DFT results

| Formula | Case | Method | Remark | Reverse barrier [eV] |
|---|---|---|---|---|
| clean AlN(101̄0) surface | etch step CCl4(g) → CCl3 (on 2 Al) + Cl (on 1 Al), where the CCl3 is held only through its Cl, with no bond from its C to the surface (CCl4 breaking its C-Cl bond), 0.93 nm² cell | r2SCAN+rVV10 | not checked against measurements; a far lower form of the product probably exists | 0.75 |